Relaxed structures from a DFT study of Ge on Si's site at the threading edge (a-type) dislocation in SiC (P63mc)

They can include metastable forms and reference structures, such as a clean host or a free molecule. Learned potentials proposed many of the starting structures, and made any amorphous part.

The defect in the dipole's cell (C240GeSi239, charge +1, net moment 1 μB), relaxed in r2SCAN:
480
Lattice="13.9724 -16.1839 0.0157 16.7774 16.1839 -0.0009 0 0 10.0766" pbc="T T T"
Si 19.746 -5.715 0.014
Si 3.009 -3.282 0.003
Si 8.892 -3.334 0.007
Si 11.834 -3.201 0.007
Si 21.318 -2.855 0.019
Si 9.929 -0.519 0.005
Si 19.124 -0.269 0.037
Si 23.395 -0.282 0.018
Si 4.06 2.112 0.011
Si 7.648 2.109 0.022
Si 4.8 -0.78 0.076
Si 7.101 -0.802 0.108
C 5.952 -3.485 1.846
C 18.764 -0.138 1.838
C 14.866 -13.966 1.897
C 10.444 -11.251 1.883
C 13.509 -11.274 1.894
C 16.641 -11.305 1.906
C 8.996 -8.608 1.88
C 12.04 -8.607 1.889
C 15.118 -8.587 1.899
C 18.237 -8.545 1.907
C 21.333 -8.505 1.911
C 7.478 -6.024 1.873
C 10.494 -5.968 1.885
C 13.52 -5.906 1.894
C 16.604 -5.843 1.9
C 19.753 -5.682 1.912
C 22.887 -5.689 1.91
C 8.893 -3.364 1.884
C 3.022 -3.28 1.884
C 11.834 -3.225 1.895
C 14.86 -3.167 1.899
C 17.974 -3.055 1.903
C 24.636 -3.056 1.897
C 21.371 -2.785 1.934
C 7.275 -0.752 1.938
C 4.669 -0.692 1.925
C 1.843 -0.499 1.872
C 10.013 -0.538 1.884
C 12.941 -0.453 1.888
C 15.925 -0.394 1.891
C 26.573 -0.409 1.896
C 29.612 -0.447 1.894
C 23.543 -0.29 1.887
C 4.125 2.096 1.896
C 7.515 2.068 1.905
C 10.772 2.225 1.893
C 13.869 2.301 1.883
C 25.533 2.316 1.868
C 28.542 2.252 1.887
C 16.836 2.395 1.864
C 19.759 2.505 1.861
C 22.602 2.453 1.86
C 5.828 4.833 1.893
C 8.979 4.908 1.901
C 12.101 4.988 1.891
C 15.161 5.032 1.88
C 24.198 5.004 1.873
C 18.179 5.066 1.876
C 21.19 5.098 1.87
C 22.723 7.624 1.873
C 10.465 7.705 1.893
C 13.567 7.701 1.885
C 16.624 7.694 1.881
C 19.658 7.665 1.874
C 21.2 10.196 1.871
C 18.182 10.311 1.879
C 12.061 10.399 1.886
C 15.147 10.366 1.883
C 16.825 13.021 1.884
C 13.778 13.06 1.885
Si 13.236 -14.862 2.523
Si 11.937 -12.161 2.521
Si 15.033 -12.182 2.521
Si 10.505 -9.495 2.52
Si 13.569 -9.495 2.524
Si 16.676 -9.486 2.525
Si 19.793 -9.487 2.526
Si 8.994 -6.873 2.52
Si 5.945 -6.841 2.517
Si 12.021 -6.842 2.523
Si 15.084 -6.79 2.525
Si 18.208 -6.692 2.528
Si 21.322 -6.632 2.529
Si 4.447 -4.268 2.512
Si 7.446 -4.307 2.513
Si 10.404 -4.217 2.521
Si 13.387 -4.124 2.524
Si 16.475 -4.046 2.528
Si 26.148 -3.997 2.529
Si 19.69 -3.791 2.532
Si 22.961 -3.831 2.523
Si 5.965 -1.787 2.509
Si 8.709 -1.616 2.522
Si 3.189 -1.518 2.53
Si 11.543 -1.439 2.52
Si 14.51 -1.382 2.515
Si 17.562 -1.294 2.511
Si 24.957 -1.286 2.521
Si 28.032 -1.348 2.526
Si 21.799 -0.855 2.51
Si 5.74 0.957 2.466
Si 2.39 1.25 2.502
Si 9.281 1.19 2.504
Si 12.423 1.325 2.512
Si 15.449 1.39 2.508
Si 26.961 1.36 2.52
Si 18.364 1.54 2.488
Si 21.152 1.486 2.48
Si 23.992 1.467 2.506
Si 4.223 3.918 2.499
Si 7.426 3.909 2.5
Si 10.59 4.033 2.51
Si 13.677 4.096 2.512
Si 25.672 4.075 2.513
Si 16.698 4.154 2.507
Si 19.709 4.218 2.512
Si 22.662 4.18 2.509
Si 24.233 6.741 2.515
Si 8.928 6.75 2.515
Si 12.032 6.796 2.515
Si 15.103 6.806 2.514
Si 18.143 6.807 2.514
Si 21.185 6.813 2.516
Si 19.668 9.391 2.516
Si 10.472 9.536 2.515
Si 13.59 9.487 2.515
Si 16.648 9.452 2.516
Si 15.268 12.138 2.515
Si 18.271 12.062 2.518
Si 17.076 14.797 2.513
C 5.947 -1.878 4.326
C 13.283 -14.869 4.423
C 11.958 -12.17 4.416
C 15.05 -12.187 4.422
C 10.512 -9.502 4.411
C 13.576 -9.502 4.419
C 16.681 -9.489 4.428
C 19.796 -9.5 4.435
C 5.939 -6.858 4.398
C 8.993 -6.89 4.403
C 12.019 -6.853 4.414
C 15.078 -6.797 4.425
C 18.206 -6.702 4.436
C 21.318 -6.638 4.438
C 4.439 -4.3 4.385
C 7.446 -4.341 4.389
C 10.398 -4.245 4.403
C 13.364 -4.139 4.418
C 16.446 -4.055 4.432
C 26.163 -3.997 4.432
C 19.63 -3.815 4.429
C 22.976 -3.818 4.426
C 8.734 -1.695 4.401
C 3.23 -1.543 4.404
C 11.502 -1.467 4.414
C 14.463 -1.408 4.411
C 28.071 -1.361 4.42
C 17.523 -1.336 4.399
C 24.973 -1.286 4.415
C 21.772 -0.461 4.38
C 5.68 1.046 4.414
C 9.256 1.185 4.421
C 2.427 1.252 4.414
C 12.376 1.312 4.418
C 21.234 1.252 4.383
C 15.404 1.375 4.413
C 27.009 1.351 4.414
C 18.319 1.516 4.399
C 24.062 1.471 4.398
C 4.226 3.926 4.41
C 7.416 3.882 4.415
C 10.576 4.02 4.414
C 13.659 4.079 4.413
C 16.685 4.132 4.404
C 19.721 4.132 4.394
C 22.659 4.143 4.389
C 25.69 4.07 4.407
C 8.92 6.736 4.418
C 24.229 6.724 4.401
C 12.023 6.787 4.415
C 15.098 6.792 4.409
C 18.146 6.774 4.4
C 21.179 6.789 4.395
C 16.654 9.436 4.404
C 19.664 9.372 4.395
C 10.465 9.536 4.422
C 13.592 9.48 4.413
C 18.288 12.048 4.397
C 15.29 12.126 4.407
C 17.123 14.778 4.408
Si 14.897 -13.973 5.045
Si 10.46 -11.257 5.04
Si 13.523 -11.284 5.041
Si 16.646 -11.314 5.039
Si 8.995 -8.622 5.039
Si 12.041 -8.617 5.041
Si 15.116 -8.598 5.043
Si 18.235 -8.564 5.046
Si 21.331 -8.524 5.048
Si 7.472 -6.046 5.039
Si 10.485 -5.989 5.041
Si 13.505 -5.92 5.043
Si 16.588 -5.858 5.049
Si 5.945 -3.534 5.044
Si 8.879 -3.424 5.046
Si 3.046 -3.298 5.032
Si 11.798 -3.246 5.042
Si 14.816 -3.186 5.045
Si 4.782 -0.715 5
Si 12.864 -0.467 5.048
Si 26.623 -0.411 5.043
Si 23.581 -0.223 5.032
Si 7.498 2.024 5.036
Si 4.123 2.108 5.021
Si 10.741 2.218 5.038
Si 28.58 2.241 5.044
Si 13.825 2.292 5.041
Si 25.577 2.317 5.045
Si 19.806 2.37 5.042
Si 22.631 2.398 5.023
Si 5.825 4.817 5.03
Si 8.967 4.883 5.027
Si 12.086 4.977 5.033
Si 15.149 5.022 5.036
Si 18.186 5.028 5.034
Si 24.203 4.986 5.034
Si 21.189 5.063 5.029
Si 19.658 7.649 5.034
Si 22.717 7.607 5.035
Si 10.461 7.692 5.033
Si 13.566 7.695 5.034
Si 16.629 7.678 5.034
Si 21.196 10.179 5.036
Si 18.192 10.301 5.033
Si 12.07 10.399 5.036
Si 15.161 10.357 5.034
Si 16.858 13.011 5.033
Si 13.813 13.056 5.032
Si 19.742 -5.719 5.051
Si 22.884 -5.697 5.052
Si 17.932 -3.087 5.058
Si 24.661 -3.039 5.052
Ge 21.308 -2.774 5.076
Si 7.247 -1.014 5.093
Si 9.939 -0.558 5.063
Si 1.919 -0.51 5.055
Si 29.671 -0.456 5.051
Si 15.814 -0.383 5.053
Si 18.584 -0.119 5.131
Si 16.8 2.391 5.052
C 14.882 -13.967 6.939
C 13.514 -11.27 6.931
C 16.637 -11.302 6.935
C 10.451 -11.248 6.925
C 9.003 -8.591 6.918
C 12.04 -8.598 6.928
C 15.116 -8.585 6.936
C 18.236 -8.561 6.945
C 21.334 -8.522 6.946
C 7.48 -6.01 6.913
C 10.486 -5.953 6.922
C 13.512 -5.899 6.933
C 16.602 -5.845 6.944
C 5.948 -3.507 6.905
C 8.86 -3.354 6.912
C 3.04 -3.292 6.901
C 11.799 -3.22 6.925
C 14.839 -3.165 6.934
C 24.607 -3.047 6.947
C 5.127 -0.789 6.873
C 6.762 -0.81 6.888
C 2.044 -0.514 6.936
C 9.79 -0.545 6.94
C 12.847 -0.463 6.933
C 29.696 -0.454 6.938
C 15.881 -0.41 6.929
C 26.624 -0.417 6.93
C 18.918 -0.322 6.902
C 23.586 -0.322 6.912
C 4.119 2.116 6.924
C 7.584 2.098 6.934
C 10.788 2.238 6.933
C 28.562 2.248 6.932
C 13.868 2.298 6.931
C 25.544 2.306 6.928
C 16.864 2.359 6.928
C 19.764 2.526 6.895
C 22.639 2.516 6.886
C 5.835 4.812 6.932
C 8.994 4.917 6.923
C 12.108 4.996 6.925
C 15.169 5.028 6.922
C 24.21 5.036 6.911
C 18.176 5.084 6.909
C 21.189 5.141 6.895
C 22.724 7.65 6.91
C 10.467 7.706 6.928
C 13.571 7.707 6.924
C 16.625 7.706 6.916
C 19.654 7.686 6.909
C 21.197 10.207 6.909
C 18.187 10.321 6.912
C 12.057 10.408 6.929
C 15.154 10.376 6.921
C 16.854 13.024 6.916
C 13.791 13.065 6.921
C 19.746 -5.712 6.951
C 22.873 -5.691 6.952
C 17.977 -3.068 6.951
C 21.287 -2.806 7.039
Si 4.575 -2.5 7.543
Si 21.208 3.45 7.547
Si 16.535 -13.107 7.568
Si 13.374 -13.048 7.565
Si 11.999 -10.369 7.562
Si 15.089 -10.388 7.563
Si 18.233 -10.42 7.567
Si 8.969 -10.325 7.558
Si 7.487 -7.725 7.558
Si 10.518 -7.71 7.561
Si 13.564 -7.691 7.563
Si 16.657 -7.667 7.566
Si 19.775 -7.592 7.569
Si 22.875 -7.559 7.57
Si 5.954 -5.192 7.56
Si 8.954 -5.101 7.564
Si 11.955 -5.007 7.561
Si 15.008 -4.966 7.564
Si 18.116 -4.884 7.57
Si 24.497 -4.845 7.568
Si 21.303 -4.742 7.585
Si 7.332 -2.548 7.567
Si 10.23 -2.329 7.563
Si 13.234 -2.256 7.562
Si 16.301 -2.202 7.566
Si 26.275 -2.185 7.565
Si 19.481 -2.072 7.588
Si 23.098 -2.053 7.583
Si 3.76 0.34 7.565
Si 8.075 0.341 7.584
Si 0.575 0.445 7.557
Si 11.212 0.459 7.569
Si 14.262 0.52 7.569
Si 25.194 0.545 7.564
Si 28.232 0.481 7.566
Si 17.253 0.607 7.579
Si 22.347 0.829 7.556
Si 20.125 0.857 7.564
Si 5.843 2.936 7.568
Si 9.12 3.104 7.557
Si 12.269 3.203 7.559
Si 27.096 3.175 7.564
Si 15.313 3.259 7.564
Si 24.141 3.309 7.552
Si 18.272 3.359 7.552
Si 7.389 5.793 7.553
Si 10.518 5.88 7.553
Si 13.617 5.922 7.555
Si 22.72 5.937 7.555
Si 16.657 5.956 7.553
Si 19.671 5.972 7.554
Si 21.192 8.495 7.555
Si 12.026 8.609 7.554
Si 15.109 8.605 7.553
Si 18.151 8.578 7.553
Si 19.73 11.147 7.553
Si 13.645 11.286 7.552
Si 16.712 11.254 7.552
Si 18.428 13.896 7.553
Si 15.393 13.958 7.551
C 8.957 -10.319 9.441
C 7.491 -7.708 9.438
C 10.521 -7.7 9.449
C 5.959 -5.16 9.431
C 8.973 -5.081 9.447
C 4.519 -2.484 9.425
C 7.392 -2.504 9.434
C 3.571 0.371 9.433
C 8.274 0.382 9.441
C 0.475 0.46 9.44
C 11.328 0.482 9.449
C 17.418 0.602 9.444
C 22.051 0.835 9.44
C 20.412 0.856 9.443
C 27.057 3.186 9.446
C 15.36 3.27 9.444
C 24.106 3.311 9.425
C 18.307 3.363 9.423
C 21.207 3.5 9.413
C 13.633 5.931 9.449
C 16.669 5.961 9.44
C 19.672 5.99 9.432
C 22.724 5.956 9.432
C 21.197 8.508 9.436
C 15.107 8.611 9.446
C 18.147 8.586 9.44
C 19.717 11.155 9.442
C 13.627 11.294 9.449
C 16.695 11.265 9.446
C 18.378 13.909 9.443
C 15.345 13.966 9.446
C 16.506 -13.095 9.471
C 13.336 -13.037 9.459
C 11.986 -10.36 9.453
C 15.079 -10.378 9.464
C 18.234 -10.416 9.473
C 13.567 -7.678 9.459
C 16.663 -7.657 9.467
C 19.775 -7.575 9.476
C 22.877 -7.55 9.475
C 11.974 -4.988 9.457
C 15.029 -4.948 9.462
C 18.132 -4.864 9.471
C 24.484 -4.842 9.468
C 21.307 -4.732 9.494
C 10.285 -2.302 9.452
C 13.29 -2.236 9.458
C 16.357 -2.18 9.464
C 26.226 -2.179 9.464
C 19.538 -2.053 9.497
C 23.044 -2.065 9.481
C 14.368 0.533 9.454
C 28.147 0.491 9.457
C 25.064 0.557 9.452
C 5.85 2.899 9.466
C 9.156 3.123 9.464
C 12.314 3.218 9.455
C 7.392 5.8 9.461
C 10.532 5.892 9.458
C 12.026 8.615 9.452
Si 14.832 -13.96 10.084
Si 13.494 -11.263 10.082
Si 16.621 -11.297 10.086
Si 10.432 -11.238 10.077
Si 8.997 -8.582 10.077
Si 12.036 -8.591 10.08
Si 15.112 -8.578 10.082
Si 18.234 -8.557 10.085
Si 21.334 -8.514 10.088
Si 7.48 -5.987 10.078
Si 10.495 -5.944 10.08
Si 13.521 -5.888 10.081
Si 16.611 -5.835 10.082
Si 22.884 -5.702 10.088
Si 5.949 -3.442 10.061
Si 14.872 -3.149 10.082
Si 18.003 -3.05 10.085
Si 24.595 -3.039 10.083
Si 1.912 -0.5 10.067
Si 12.936 -0.444 10.08
Si 15.986 -0.39 10.08
Si 26.531 -0.401 10.085
Si 29.613 -0.442 10.085
Si 10.841 2.252 10.078
Si 13.922 2.313 10.074
Si 25.491 2.319 10.069
Si 28.512 2.257 10.079
Si 16.923 2.377 10.063
Si 19.826 2.538 10.067
Si 22.582 2.516 10.07
Si 5.835 4.811 10.071
Si 9.01 4.931 10.077
Si 12.128 5.008 10.074
Si 15.189 5.043 10.071
Si 24.194 5.039 10.073
Si 18.197 5.097 10.073
Si 21.194 5.168 10.077
Si 10.477 7.712 10.072
Si 13.577 7.716 10.071
Si 16.629 7.715 10.073
Si 19.659 7.705 10.074
Si 22.729 7.665 10.074
Si 21.202 10.23 10.074
Si 18.178 10.329 10.074
Si 12.054 10.415 10.069
Si 15.145 10.385 10.072
Si 16.82 13.037 10.074
Si 13.762 13.077 10.071

The defect in the dipole's cell (C240GeSi239), relaxed in r2SCAN:
480
Lattice="13.9724 -16.1839 0.0157 16.7774 16.1839 -0.0009 0 0 10.0766" pbc="T T T"
Si 3.008 -3.272 0.006
Si 8.902 -3.333 0.009
Si 11.85 -3.2 0.008
Si 9.945 -0.525 0.007
Si 16.016 -0.38 0.007
Si 26.499 -0.405 0.013
Si 23.34 -0.291 0.019
Si 4.048 2.108 0.01
Si 7.647 2.097 0.022
Si 9.009 4.91 0.001
Si 21.185 5.193 0.01
Si 16.812 13.045 0.001
Si 4.806 -0.774 0.076
Si 7.111 -0.803 0.112
Si 19.163 -0.249 0.076
C 5.958 -3.474 1.85
C 19.711 2.604 1.845
C 14.843 -13.967 1.9
C 10.426 -11.253 1.89
C 13.495 -11.276 1.898
C 16.627 -11.315 1.908
C 8.998 -8.596 1.884
C 12.038 -8.607 1.893
C 15.117 -8.589 1.901
C 18.231 -8.574 1.907
C 21.337 -8.552 1.909
C 7.484 -6.012 1.877
C 10.504 -5.965 1.887
C 13.53 -5.905 1.896
C 16.62 -5.842 1.901
C 19.764 -5.792 1.89
C 22.901 -5.761 1.908
C 8.906 -3.367 1.884
C 3.023 -3.266 1.888
C 11.848 -3.225 1.896
C 14.874 -3.163 1.897
C 24.626 -3.079 1.908
C 17.957 -3.02 1.879
C 21.453 -2.914 1.87
C 7.296 -0.761 1.937
C 4.676 -0.683 1.927
C 1.836 -0.494 1.875
C 10.03 -0.547 1.886
C 12.964 -0.456 1.89
C 15.967 -0.384 1.895
C 26.533 -0.413 1.901
C 29.591 -0.444 1.898
C 23.438 -0.305 1.903
C 18.954 -0.122 1.893
C 4.105 2.096 1.896
C 7.504 2.056 1.904
C 10.774 2.212 1.894
C 13.876 2.3 1.883
C 25.487 2.304 1.884
C 28.512 2.25 1.893
C 16.847 2.405 1.866
C 22.589 2.485 1.858
C 5.819 4.812 1.893
C 8.978 4.882 1.901
C 12.101 4.973 1.892
C 15.154 5.04 1.883
C 24.194 5.027 1.878
C 18.146 5.121 1.874
C 21.18 5.136 1.882
C 22.724 7.647 1.879
C 10.471 7.669 1.893
C 13.562 7.699 1.888
C 16.607 7.723 1.883
C 19.65 7.693 1.88
C 21.201 10.215 1.875
C 18.177 10.331 1.884
C 12.057 10.386 1.889
C 15.138 10.379 1.886
C 16.819 13.031 1.887
C 13.768 13.063 1.888
Si 13.209 -14.86 2.528
Si 11.919 -12.162 2.526
Si 15.017 -12.185 2.524
Si 10.499 -9.494 2.525
Si 13.565 -9.495 2.527
Si 16.669 -9.497 2.526
Si 19.79 -9.514 2.526
Si 9.001 -6.862 2.524
Si 5.948 -6.821 2.523
Si 12.03 -6.839 2.525
Si 15.095 -6.785 2.526
Si 18.212 -6.726 2.527
Si 21.332 -6.695 2.531
Si 4.45 -4.251 2.516
Si 7.454 -4.297 2.516
Si 10.419 -4.214 2.522
Si 13.405 -4.119 2.524
Si 16.494 -4.029 2.524
Si 26.146 -4.008 2.535
Si 22.988 -3.936 2.547
Ge 19.727 -3.834 2.532
Si 5.977 -1.774 2.511
Si 8.726 -1.623 2.521
Si 3.191 -1.505 2.534
Si 11.566 -1.44 2.52
Si 14.552 -1.373 2.513
Si 24.915 -1.302 2.545
Si 28.004 -1.346 2.533
Si 17.657 -1.235 2.499
Si 5.712 0.974 2.471
Si 9.283 1.174 2.505
Si 2.369 1.254 2.506
Si 12.436 1.319 2.512
Si 15.468 1.395 2.507
Si 23.927 1.45 2.536
Si 26.922 1.357 2.529
Si 18.393 1.537 2.483
Si 4.209 3.912 2.501
Si 7.42 3.892 2.501
Si 10.593 4.016 2.511
Si 13.68 4.09 2.514
Si 25.648 4.071 2.524
Si 16.694 4.165 2.51
Si 22.658 4.229 2.531
Si 19.667 4.306 2.527
Si 8.931 6.717 2.516
Si 12.036 6.776 2.517
Si 15.099 6.813 2.518
Si 21.181 6.849 2.525
Si 24.233 6.762 2.523
Si 18.124 6.85 2.521
Si 19.665 9.416 2.522
Si 10.483 9.489 2.519
Si 13.588 9.484 2.518
Si 16.639 9.475 2.521
Si 15.26 12.149 2.519
Si 18.269 12.079 2.522
Si 17.063 14.805 2.517
Si 21.916 -1.246 2.661
Si 21.102 1.823 2.65
C 5.957 -1.863 4.328
C 13.259 -14.865 4.427
C 11.942 -12.17 4.422
C 15.036 -12.187 4.424
C 10.507 -9.503 4.416
C 13.574 -9.501 4.422
C 16.677 -9.495 4.428
C 19.792 -9.524 4.435
C 9.004 -6.872 4.407
C 12.029 -6.851 4.417
C 5.944 -6.831 4.403
C 15.092 -6.792 4.426
C 18.218 -6.716 4.435
C 21.328 -6.693 4.439
C 4.444 -4.279 4.388
C 7.455 -4.327 4.392
C 10.417 -4.24 4.405
C 13.39 -4.134 4.419
C 16.494 -4.039 4.431
C 26.166 -4.018 4.435
C 8.753 -1.7 4.401
C 3.235 -1.527 4.408
C 11.526 -1.467 4.414
C 14.501 -1.401 4.411
C 28.064 -1.358 4.426
C 17.598 -1.3 4.398
C 21.98 -1.285 4.408
C 24.986 -1.306 4.429
C 5.656 1.056 4.416
C 9.258 1.174 4.422
C 2.408 1.259 4.417
C 12.382 1.308 4.418
C 26.974 1.347 4.422
C 15.408 1.382 4.412
C 23.975 1.424 4.413
C 18.31 1.577 4.395
C 21.125 1.683 4.388
C 4.213 3.922 4.411
C 7.41 3.866 4.415
C 10.578 4.005 4.415
C 13.66 4.075 4.414
C 25.664 4.06 4.417
C 16.673 4.162 4.408
C 22.674 4.22 4.406
C 19.653 4.287 4.404
C 8.924 6.705 4.419
C 12.033 6.762 4.417
C 15.095 6.804 4.412
C 18.118 6.844 4.404
C 21.177 6.84 4.401
C 24.239 6.76 4.408
C 19.663 9.405 4.4
C 10.491 9.47 4.423
C 13.597 9.475 4.416
C 16.646 9.468 4.408
C 15.285 12.138 4.411
C 18.287 12.069 4.401
C 17.117 14.79 4.412
C 22.986 -3.977 4.456
C 19.736 -3.829 4.51
Si 14.875 -13.972 5.048
Si 10.441 -11.263 5.046
Si 13.51 -11.283 5.045
Si 16.634 -11.316 5.041
Si 9.001 -8.603 5.045
Si 12.041 -8.616 5.045
Si 15.118 -8.595 5.044
Si 18.236 -8.575 5.046
Si 21.332 -8.555 5.048
Si 7.48 -6.031 5.043
Si 10.498 -5.981 5.044
Si 13.52 -5.916 5.044
Si 16.612 -5.851 5.046
Si 5.953 -3.521 5.046
Si 8.896 -3.423 5.049
Si 3.048 -3.281 5.035
Si 11.822 -3.243 5.043
Si 14.852 -3.178 5.043
Si 4.791 -0.701 5.002
Si 12.894 -0.469 5.047
Si 15.866 -0.376 5.046
Si 26.602 -0.424 5.048
Si 23.496 -0.341 5.029
Si 7.494 2.014 5.039
Si 4.105 2.111 5.023
Si 10.747 2.207 5.038
Si 28.549 2.24 5.048
Si 13.834 2.288 5.042
Si 25.518 2.287 5.049
Si 22.597 2.463 5.033
Si 19.73 2.553 5.04
Si 5.818 4.802 5.031
Si 8.967 4.862 5.028
Si 12.09 4.961 5.035
Si 15.14 5.033 5.038
Si 24.202 5.024 5.045
Si 18.143 5.112 5.043
Si 21.177 5.116 5.034
Si 22.72 7.636 5.041
Si 10.473 7.654 5.035
Si 13.563 7.691 5.037
Si 16.61 7.716 5.039
Si 19.649 7.684 5.039
Si 21.198 10.2 5.041
Si 18.187 10.324 5.037
Si 12.07 10.378 5.038
Si 15.152 10.372 5.038
Si 16.852 13.023 5.037
Si 13.802 13.057 5.036
Si 22.915 -5.783 5.054
Si 19.766 -5.739 5.058
Si 18.001 -3.065 5.062
Si 24.648 -3.082 5.05
Si 21.447 -2.933 5.077
Si 7.268 -1.023 5.098
Si 9.959 -0.563 5.063
Si 1.914 -0.503 5.057
Si 29.657 -0.453 5.054
Si 18.67 -0.055 5.107
Si 16.794 2.413 5.051
C 14.864 -13.967 6.942
C 13.503 -11.271 6.935
C 16.626 -11.309 6.936
C 10.439 -11.248 6.932
C 9.006 -8.579 6.925
C 12.04 -8.597 6.932
C 15.117 -8.586 6.938
C 18.234 -8.579 6.944
C 21.334 -8.553 6.946
C 7.485 -5.999 6.917
C 10.496 -5.947 6.926
C 13.523 -5.897 6.934
C 16.616 -5.847 6.943
C 5.954 -3.499 6.907
C 8.87 -3.351 6.914
C 3.041 -3.279 6.905
C 11.815 -3.219 6.926
C 14.86 -3.163 6.932
C 24.604 -3.066 6.948
C 5.132 -0.784 6.876
C 6.771 -0.809 6.889
C 2.036 -0.509 6.939
C 9.804 -0.55 6.94
C 12.867 -0.465 6.932
C 29.68 -0.45 6.942
C 15.904 -0.404 6.925
C 26.603 -0.419 6.939
C 18.943 -0.302 6.892
C 23.557 -0.335 6.914
C 4.106 2.113 6.926
C 7.583 2.088 6.936
C 10.792 2.228 6.934
C 28.541 2.247 6.937
C 13.871 2.296 6.932
C 25.518 2.301 6.934
C 16.859 2.375 6.93
C 22.629 2.548 6.897
C 19.737 2.586 6.902
C 5.829 4.795 6.932
C 8.993 4.898 6.923
C 12.108 4.984 6.927
C 15.161 5.037 6.925
C 18.154 5.124 6.919
C 24.207 5.056 6.923
C 21.181 5.176 6.902
C 10.47 7.678 6.931
C 13.566 7.706 6.927
C 16.612 7.73 6.921
C 19.647 7.712 6.914
C 22.724 7.671 6.917
C 21.197 10.224 6.913
C 18.182 10.339 6.917
C 12.055 10.396 6.932
C 15.146 10.387 6.925
C 16.848 13.034 6.92
C 13.781 13.067 6.925
C 19.755 -5.748 6.955
C 22.884 -5.745 6.956
C 18.002 -3.065 6.954
C 21.325 -2.879 6.975
Si 4.579 -2.493 7.546
Si 22.331 0.845 7.536
Si 20.118 0.905 7.548
Si 16.519 -13.111 7.569
Si 13.355 -13.049 7.568
Si 11.989 -10.369 7.566
Si 15.081 -10.39 7.565
Si 18.227 -10.433 7.566
Si 8.964 -10.314 7.566
Si 7.49 -7.713 7.564
Si 10.522 -7.703 7.565
Si 13.567 -7.69 7.565
Si 16.662 -7.67 7.566
Si 19.777 -7.618 7.567
Si 5.957 -5.182 7.564
Si 8.963 -5.096 7.568
Si 11.968 -5.004 7.563
Si 15.025 -4.964 7.564
Si 18.137 -4.887 7.568
Si 24.49 -4.866 7.569
Si 21.318 -4.779 7.575
Si 7.342 -2.546 7.57
Si 10.245 -2.33 7.564
Si 13.255 -2.255 7.561
Si 16.326 -2.195 7.562
Si 26.257 -2.191 7.567
Si 19.522 -2.072 7.56
Si 23.084 -2.077 7.569
Si 3.756 0.34 7.566
Si 8.087 0.336 7.586
Si 0.56 0.446 7.56
Si 11.229 0.453 7.569
Si 14.284 0.519 7.568
Si 25.157 0.535 7.567
Si 28.208 0.479 7.571
Si 17.276 0.617 7.579
Si 5.837 2.925 7.569
Si 9.123 3.091 7.558
Si 12.274 3.194 7.56
Si 27.071 3.172 7.568
Si 15.312 3.265 7.566
Si 24.127 3.324 7.561
Si 18.25 3.396 7.562
Si 21.195 3.482 7.55
Si 7.388 5.771 7.553
Si 10.519 5.86 7.555
Si 13.611 5.921 7.558
Si 16.638 5.98 7.56
Si 19.658 5.997 7.56
Si 22.715 5.957 7.562
Si 21.189 8.512 7.56
Si 8.905 8.591 7.557
Si 12.02 8.597 7.556
Si 15.096 8.616 7.558
Si 18.142 8.596 7.558
Si 19.728 11.16 7.557
Si 13.634 11.288 7.556
Si 16.704 11.265 7.556
Si 18.424 13.902 7.556
Si 15.381 13.961 7.554
C 8.952 -10.309 9.448
C 7.492 -7.697 9.443
C 5.962 -5.151 9.435
C 8.98 -5.078 9.45
C 4.522 -2.478 9.429
C 7.399 -2.504 9.435
C 3.566 0.368 9.435
C 8.285 0.375 9.442
C 11.341 0.475 9.45
C 17.439 0.615 9.445
C 20.404 0.896 9.433
C 22.037 0.856 9.43
C 15.357 3.279 9.445
C 24.094 3.326 9.434
C 18.29 3.397 9.426
C 21.198 3.531 9.417
C 16.651 5.984 9.444
C 19.662 6.014 9.439
C 22.719 5.975 9.439
C 21.194 8.524 9.442
C 15.094 8.623 9.45
C 18.138 8.603 9.445
C 19.714 11.166 9.446
C 16.687 11.275 9.45
C 18.374 13.914 9.447
C 15.334 13.969 9.449
C 14.434 -15.725 9.46
C 16.49 -13.102 9.472
C 13.318 -13.039 9.463
C 11.975 -10.36 9.458
C 15.071 -10.382 9.467
C 18.227 -10.434 9.473
C 10.523 -7.695 9.453
C 13.569 -7.679 9.462
C 16.666 -7.663 9.468
C 19.776 -7.611 9.47
C 22.877 -7.587 9.476
C 11.984 -4.987 9.458
C 15.042 -4.949 9.463
C 18.15 -4.872 9.471
C 24.476 -4.858 9.471
C 21.316 -4.779 9.48
C 10.296 -2.305 9.453
C 13.306 -2.237 9.458
C 16.375 -2.174 9.458
C 26.21 -2.185 9.468
C 19.576 -2.052 9.485
C 23.035 -2.081 9.47
C 14.384 0.534 9.455
C 25.029 0.55 9.464
C 28.125 0.489 9.463
C 5.842 2.884 9.466
C 9.157 3.107 9.465
C 12.316 3.21 9.456
C 27.033 3.184 9.454
C 7.389 5.772 9.46
C 10.53 5.871 9.459
C 13.625 5.931 9.451
C 12.018 8.605 9.455
C 13.616 11.296 9.452
Si 14.813 -13.962 10.087
Si 13.482 -11.265 10.085
Si 16.61 -11.305 10.087
Si 10.417 -11.239 10.083
Si 8.997 -8.573 10.082
Si 12.035 -8.59 10.083
Si 15.113 -8.579 10.084
Si 18.233 -8.575 10.084
Si 21.334 -8.547 10.087
Si 7.485 -5.977 10.082
Si 10.504 -5.94 10.083
Si 13.533 -5.885 10.082
Si 16.625 -5.835 10.083
Si 19.756 -5.754 10.079
Si 22.885 -5.74 10.086
Si 5.954 -3.435 10.065
Si 14.894 -3.144 10.081
Si 24.579 -3.051 10.087
Si 18.029 -3.039 10.071
Si 21.336 -2.905 10.063
Si 1.904 -0.497 10.069
Si 12.958 -0.446 10.082
Si 29.594 -0.441 10.089
Si 10.847 2.241 10.079
Si 13.929 2.311 10.075
Si 25.46 2.314 10.081
Si 28.488 2.255 10.085
Si 16.926 2.386 10.067
Si 22.563 2.532 10.065
Si 19.812 2.574 10.061
Si 5.829 4.793 10.07
Si 12.128 4.996 10.076
Si 15.182 5.049 10.075
Si 18.18 5.125 10.075
Si 24.186 5.052 10.078
Si 10.476 7.687 10.074
Si 13.569 7.715 10.075
Si 16.616 7.733 10.077
Si 19.651 7.725 10.08
Si 22.728 7.682 10.08
Si 21.201 10.244 10.079
Si 18.172 10.344 10.078
Si 12.046 10.406 10.073
Si 15.134 10.394 10.076
Si 13.748 13.079 10.074
